Computed values

copper monotelluride (001) on an aluminum phosphide (110) substrate was studied in r²SCAN+rVV10 (remark: this method failed a lab check: work of separation), where its interfacial work of separation equals 0.284 J/m². Within r²SCAN+rVV10, Mg3P2O8 (011) on a zinc tungstate (110) substrate, coincidence cell 2 is found to have an interfacial work of separation of 0.612 J/m², a shortest interatomic distance across the interface of 1.83 Å and a dipole-induced potential shift at the interface of 0.249 eV. Within r²SCAN+rVV10, platinum diselenide (0001) on a manganese arsenide (10-11) substrate is found to have an interfacial work of separation of 0.899 J/m², a shortest interatomic distance across the interface of 2.49 Å and a Φ(film) − Φ(substrate) of 1.40 eV. Pbam Y4C5(100) on P63/mmc Ru(0001) was studied in r²SCAN+rVV10, where its interfacial work of separation equals 2.31 J/m², its shortest interatomic distance across the interface equals 1.92 Å and its Φ(film) − Φ(substrate) equals -1.63 eV. Within r²SCAN+rVV10, cadmium tin phosphide (101) on a Mg3Nb6O11 (01-12) substrate is found to have an interfacial work of separation of 1.86 J/m², a shortest interatomic distance across the interface of 2.33 Å and a dipole-induced potential shift at the interface of 1.28 eV. P-3m1 Ge2Sb2Te5(0001) on P42/nmc HfO2(101) was studied in r²SCAN+rVV10, where its interfacial work of separation equals 0.332 J/m², its shortest interatomic distance across the interface equals 3.23 Å and its dipole-induced potential shift at the interface equals -0.138 eV. sodium hydride (100) on a tungsten diselenide (0001) substrate was studied in r²SCAN+rVV10, where its interfacial work of separation equals 0.241 J/m², its shortest interatomic distance across the interface equals 3.17 Å and its dipole-induced potential shift at the interface equals -0.444 eV. F-43m CdSe(110) on Fm-3m CsH(100) was studied in r²SCAN+rVV10, where its interfacial work of separation equals 0.541 J/m², its shortest interatomic distance across the interface equals 1.82 Å and its dipole-induced potential shift at the interface equals 3.01 eV. P63/mmc Hf2S(10-10) on Fm-3m Cu(111), fit 2 was studied in r²SCAN+rVV10, where its interfacial work of separation equals 2.57 J/m², its shortest interatomic distance across the interface equals 2.14 Å and its Φ(film) − Φ(substrate) equals -0.582 eV. Within r²SCAN+rVV10, potassium iodide (100) on a KHgF3 (100) substrate is found to have an interfacial work of separation of 0.872 J/m², a shortest interatomic distance across the interface of 2.46 Å and a dipole-induced potential shift at the interface of 0.332 eV. Within r²SCAN+rVV10, silica (100) (I-42d) on a phosphorus pentoxide (100) substrate is found to have an interfacial work of separation of 0.657 J/m², a shortest interatomic distance across the interface of 1.66 Å and a dipole-induced potential shift at the interface of -2.74 eV. Within r²SCAN+rVV10, potassium sulfate (001) on a magnesium fluoride (100) substrate is found to have an interfacial work of separation of 0.427 J/m², a shortest interatomic distance across the interface of 2.06 Å and a dipole-induced potential shift at the interface of -2.83 eV.